Simulation summary

1. P21/c Hf0.5Zr0.5O2 co-doped with 3.12% La and 3.12% Al on the cation sublattice, charge-compensated by vacancies on 1.56% of O sites, stress-free, one quasi-random Hf15Zr15LaAlO63 cell: HSE06 on r2SCAN+rVV10 geometries (remark: not checked against measurements) E − E_Pca2_1 -50.8 meV per formula unit